Relaxed structures from a DFT study of Al(N(CH3)2)(EtCp) adsorbed on Al-terminated NiAl(100)

They can include metastable forms and reference structures, such as a clean host or a free molecule. Learned potentials proposed many of the starting structures, and made any amorphous part.

A slab (Al73C9H15NNi54), relaxed in rev-vdW-DF2 with the first 72 atoms held:
152
Lattice="12.2214 0 0 0 12.2214 0 0 0 27.5" pbc="T T F"
Al 2.037 0 6
Al 6.111 0 6
Al 10.184 0 6
Al 0 2.037 6
Al 4.074 2.037 6
Al 8.148 2.037 6
Al 2.037 4.074 6
Al 6.111 4.074 6
Al 10.184 4.074 6
Al 0 6.111 6
Al 4.074 6.111 6
Al 8.148 6.111 6
Al 2.037 8.148 6
Al 6.111 8.148 6
Al 10.184 8.148 6
Al 0 10.184 6
Al 4.074 10.184 6
Al 8.148 10.184 6
Ni 0 0 7.44
Ni 4.074 0 7.44
Ni 8.148 0 7.44
Ni 2.037 2.037 7.44
Ni 6.111 2.037 7.44
Ni 10.184 2.037 7.44
Ni 0 4.074 7.44
Ni 4.074 4.074 7.44
Ni 8.148 4.074 7.44
Ni 2.037 6.111 7.44
Ni 6.111 6.111 7.44
Ni 10.184 6.111 7.44
Ni 0 8.148 7.44
Ni 4.074 8.148 7.44
Ni 8.148 8.148 7.44
Ni 2.037 10.184 7.44
Ni 6.111 10.184 7.44
Ni 10.184 10.184 7.44
Al 2.037 0 8.881
Al 6.111 0 8.881
Al 10.184 0 8.881
Al 0 2.037 8.881
Al 4.074 2.037 8.881
Al 8.148 2.037 8.881
Al 2.037 4.074 8.881
Al 6.111 4.074 8.881
Al 10.184 4.074 8.881
Al 0 6.111 8.881
Al 4.074 6.111 8.881
Al 8.148 6.111 8.881
Al 2.037 8.148 8.881
Al 6.111 8.148 8.881
Al 10.184 8.148 8.881
Al 0 10.184 8.881
Al 4.074 10.184 8.881
Al 8.148 10.184 8.881
Ni 0 0 10.321
Ni 4.074 0 10.321
Ni 8.148 0 10.321
Ni 2.037 2.037 10.321
Ni 6.111 2.037 10.321
Ni 10.184 2.037 10.321
Ni 0 4.074 10.321
Ni 4.074 4.074 10.321
Ni 8.148 4.074 10.321
Ni 2.037 6.111 10.321
Ni 6.111 6.111 10.321
Ni 10.184 6.111 10.321
Ni 0 8.148 10.321
Ni 4.074 8.148 10.321
Ni 8.148 8.148 10.321
Ni 2.037 10.184 10.321
Ni 6.111 10.184 10.321
Ni 10.184 10.184 10.321
Al 10.184 4.072 11.736
Al 8.151 6.102 11.738
Al 6.111 0.008 11.76
Al 10.187 -0.001 11.787
Al 0.009 2.018 11.778
Al 8.142 2.038 11.769
Al 4.077 2.054 11.774
Al 2.048 4.071 11.771
Al 6.107 4.068 11.773
Al 0.012 6.132 11.762
Al 4.081 6.098 11.781
Al 6.098 8.149 11.757
Al 2.03 8.165 11.824
Al 10.206 8.156 11.753
Al -0.001 10.188 11.81
Al 4.043 10.174 11.793
Al 8.156 10.191 11.767
Al 2.008 12.199 11.806
Ni 4.07 0.01 13.122
Ni 8.154 8.116 13.136
Ni 8.101 0.006 13.24
Ni 2.082 2.012 13.246
Ni 6.091 2.024 13.25
Ni 10.182 2.084 13.213
Ni 8.176 4.098 13.203
Ni 12.196 4.099 13.163
Ni 2.044 6.098 13.25
Ni 6.157 6.102 13.218
Ni 10.187 6.087 13.177
Ni 6.098 10.214 13.204
Ni 4.086 4.048 13.313
Ni 0.002 8.17 13.314
Ni 4.075 8.151 13.256
Ni 10.17 10.174 13.298
Ni 1.987 10.183 13.416
Ni 12.215 12.195 13.369
Al 10.123 8.083 14.541
Al 10.105 0.057 14.582
Al 0.009 2.081 14.582
Al 8.14 2.073 14.605
Al 1.995 4.056 14.583
Al 6.161 4.066 14.613
Al 10.196 4.09 14.621
Al 4.129 6.104 14.609
Al 8.166 6.115 14.617
Al 12.208 6.091 14.603
Al 6.153 8.155 14.572
Al 8.115 10.144 14.605
Al 2.084 0.039 14.726
Al 6.115 0.009 14.687
Al 4.097 2.015 14.745
Al 4.129 10.198 14.669
Al 2.081 8.034 14.761
Al 12.107 10.175 14.751
C 5.193 12.17 16.487
C 4.094 1.066 16.572
C 4.443 10.815 16.612
C 2.749 0.269 16.662
Al 1.928 9.722 16.652
N 12.213 10.088 16.762
H 11.818 8.005 17.005
H 0.076 12.207 16.991
H 3.429 3.827 17.146
H 5.045 10.048 17.128
H 1.994 0.838 17.228
H 5.913 0.079 17.317
H 10.406 9.075 17.303
C 3.119 11.144 17.326
C 11.502 8.97 17.426
C 11.84 11.334 17.471
H 10.742 11.468 17.462
H 5.374 2.352 17.744
C 4.342 1.956 17.802
C 3.374 3.12 17.994
H 2.329 2.782 18.073
H 3.259 11.253 18.42
H 11.721 8.966 18.509
H 12.173 11.294 18.524
H 4.32 1.313 18.707
H 3.61 3.688 18.907

A slab (Al73C9H15NNi54), relaxed in rev-vdW-DF2 with the first 72 atoms held:
152
Lattice="12.2214 0 0 0 12.2214 0 0 0 27.5" pbc="T T F"
Al 2.037 0 6
Al 6.111 0 6
Al 10.184 0 6
Al 0 2.037 6
Al 4.074 2.037 6
Al 8.148 2.037 6
Al 2.037 4.074 6
Al 6.111 4.074 6
Al 10.184 4.074 6
Al 0 6.111 6
Al 4.074 6.111 6
Al 8.148 6.111 6
Al 2.037 8.148 6
Al 6.111 8.148 6
Al 10.184 8.148 6
Al 0 10.184 6
Al 4.074 10.184 6
Al 8.148 10.184 6
Ni 0 0 7.44
Ni 4.074 0 7.44
Ni 8.148 0 7.44
Ni 2.037 2.037 7.44
Ni 6.111 2.037 7.44
Ni 10.184 2.037 7.44
Ni 0 4.074 7.44
Ni 4.074 4.074 7.44
Ni 8.148 4.074 7.44
Ni 2.037 6.111 7.44
Ni 6.111 6.111 7.44
Ni 10.184 6.111 7.44
Ni 0 8.148 7.44
Ni 4.074 8.148 7.44
Ni 8.148 8.148 7.44
Ni 2.037 10.184 7.44
Ni 6.111 10.184 7.44
Ni 10.184 10.184 7.44
Al 2.037 0 8.881
Al 6.111 0 8.881
Al 10.184 0 8.881
Al 0 2.037 8.881
Al 4.074 2.037 8.881
Al 8.148 2.037 8.881
Al 2.037 4.074 8.881
Al 6.111 4.074 8.881
Al 10.184 4.074 8.881
Al 0 6.111 8.881
Al 4.074 6.111 8.881
Al 8.148 6.111 8.881
Al 2.037 8.148 8.881
Al 6.111 8.148 8.881
Al 10.184 8.148 8.881
Al 0 10.184 8.881
Al 4.074 10.184 8.881
Al 8.148 10.184 8.881
Ni 0 0 10.321
Ni 4.074 0 10.321
Ni 8.148 0 10.321
Ni 2.037 2.037 10.321
Ni 6.111 2.037 10.321
Ni 10.184 2.037 10.321
Ni 0 4.074 10.321
Ni 4.074 4.074 10.321
Ni 8.148 4.074 10.321
Ni 2.037 6.111 10.321
Ni 6.111 6.111 10.321
Ni 10.184 6.111 10.321
Ni 0 8.148 10.321
Ni 4.074 8.148 10.321
Ni 8.148 8.148 10.321
Ni 2.037 10.184 10.321
Ni 6.111 10.184 10.321
Ni 10.184 10.184 10.321
Al 2.029 4.071 11.736
Al 4.069 6.101 11.738
Al 6.114 0.005 11.759
Al 4.08 2.036 11.763
Al 12.212 2.013 11.776
Al 8.148 2.054 11.775
Al 6.11 4.07 11.768
Al 10.171 4.075 11.772
Al 8.137 6.105 11.779
Al 12.208 6.126 11.76
Al 6.128 8.148 11.757
Al 2.015 8.152 11.753
Al 10.192 8.18 11.831
Al 4.069 10.189 11.765
Al 8.187 10.178 11.798
Al 12.218 10.188 11.818
Al 2.03 12.217 11.786
Al 10.22 12.2 11.823
Ni 8.155 0.012 13.127
Ni 4.075 8.115 13.124
Ni 4.12 0.001 13.234
Ni 6.122 2.019 13.237
Ni 2.048 2.075 13.196
Ni 0.01 4.087 13.18
Ni 4.038 4.093 13.193
Ni 2.027 6.079 13.183
Ni 6.066 6.101 13.229
Ni 10.169 6.115 13.227
Ni 6.13 10.21 13.205
Ni 10.149 2.03 13.257
Ni 8.119 4.066 13.299
Ni 8.148 8.162 13.263
Ni 12.217 8.155 13.312
Ni 2.059 10.172 13.291
Ni 0.016 12.176 13.402
Ni 10.252 10.207 13.48
Al 2.112 8.075 14.534
Al 2.128 0.054 14.584
Al 0.01 2.074 14.568
Al 4.08 2.071 14.606
Al 2.027 4.079 14.619
Al 6.047 4.062 14.604
Al 10.198 4.081 14.593
Al 4.052 6.112 14.613
Al 8.098 6.107 14.618
Al 12.22 6.084 14.595
Al 6.068 8.157 14.577
Al 4.108 10.133 14.605
Al 6.094 0.005 14.687
Al 8.11 2.036 14.714
Al 8.094 10.215 14.677
Al 10.141 0.082 14.772
Al 10.129 8.038 14.775
Al 0.148 10.132 14.761
C 8.052 1.074 16.515
C 7 12.156 16.494
Al 10.314 9.806 16.61
C 7.822 10.844 16.619
C 9.452 0.412 16.723
N 0.06 9.959 16.767
H 0.169 7.835 16.974
H 0.348 12.051 16.99
H 10.19 2.382 17.124
H 7.27 10.056 17.159
H 6.289 0.04 17.333
H 7.827 1.785 17.331
H 1.717 8.698 17.265
C 9.14 11.237 17.326
H 11.411 1.171 17.415
C 0.618 8.742 17.402
C 10.333 1.367 17.543
C 0.617 11.118 17.496
H 1.719 11.053 17.532
H 8.994 11.292 18.423
H 0.415 8.753 18.488
H 0.236 11.152 18.533
C 10.033 1.416 19.047
H 8.963 1.578 19.243
H 10.325 0.482 19.548
H 10.59 2.238 19.522
